According to DFT (PBEsol), a (110)-cut slab of Au1 Ge1 La2 (about 10 Å thick (on the ordered crystal's own axes), with Y for the outermost La) has a workfunction of 3.46 eV.

According to DFT (PBEsol), a neutral Ag antisite on the Sn site (Ag<sub>Sn</sub>) (site 1 of 2) in Ag1 Ru1 Sn4 [Fmmm] (24-atom cell) has an average DOS within approximately ±0.4 eV of the Fermi level of 0.452 states/eV per atom.

At the r2SCAN+SOC level, a neutral Au-on-Al antisite in Hf3PdNiAuAl3 [P3] (27-atom cell) shows an average DOS within approximately ±0.4 eV of the Fermi level of 0.517 states/eV per atom.

According to r2SCAN+rVV10, Mg3 Zr4 (0001) [P6<sub>3</sub>/m] (7.5 Å film) has a surface energy per unit area of 1.47 J/m^2.

At the DFT (PBEsol) level, double perovskite cesium sodium lanthanum chloride shows a calculated widest gap in the density of states around E<sub>F</sub> of 4.994 eV and a calculated electronic gap between occupied and empty levels of 4.994 eV.

According to PET-MAD-S 1.6 (machine-learned potential), a neutral Sb antisite on the Bi site (Sb<sub>Bi</sub>) in Bi1 Pt1 Sb1 [P2<sub>1</sub>3] (24-atom cell, from the pure elements) has an energy of formation of -0.34 eV.

According to HSE06 hybrid DFT, Cd2 Hg1 S4 Sn1 [I-4] (remark: doubtful: the cell and its end members may not have kept one structure) has an excess enthalpy over a mechanical mixture of I-42m SnHg<sub>3</sub>S<sub>4</sub> and I-42m SnCd<sub>3</sub>S<sub>4</sub> of 1.611 meV per atom.

At the r2SCAN meta-GGA level, Cu-site Pd (Pd<sub>Cu</sub>) in copper(II) molybdate-III [P-1] (1 in 4) (remark: not the ground state) shows a lattice parameter a of 4.859 Å, a length of lattice vector b of 4.846 Å, a c-axis lattice parameter of 6.035 Å, a doped-site bond distance d<sub>avg</sub>, averaged over the 4 nearest neighbours of 1.996 Å and a relative change in volume per atom of 4.077 %.

At the HSE06 hybrid DFT level, Rh-site Pt (Pt<sub>Rh</sub>) in K1 O2 Rh1 [R-3m] (1 in 7) shows a calculated widest gap in the density of states around E<sub>F</sub> of 1.423 eV, a calculated electronic gap between occupied and empty levels of 1.256 eV, a net spin magnetisation per cell of 1 μ_B and a largest local magnetic moment (spin contribution) of 0.552 μ_B.

According to r2SCAN+SOC, Ca1 N6 Y3 Zr2 [C2/m] has an average DOS within approximately ±0.4 eV of the Fermi level of 0.141 states/eV per atom.

At the r2SCAN+D4 level, N substituting for O (site 3 of 4) in Cu4In3GaO8 [P2/m] (1 in 16) shows a net spin magnetisation per cell of 1 μ_B and a largest local magnetic moment (spin contribution) of 0.180 μ_B.

At the WC level, the (11-20) surface of In5NP3As [R3m] (4.1 Å film) shows a conduction band minimum below the vacuum level of 3.58 eV.